Computed values

* Ta4CoIr5Al6 in #121: SOGGA (remark: doubtful: it includes the strain energy of another functional's geometry) enthalpy of mixing ΔH_mix from the P-4m2 end members Ta2Co3Al3 and Ta2Ir3Al3 -0.230 meV per atom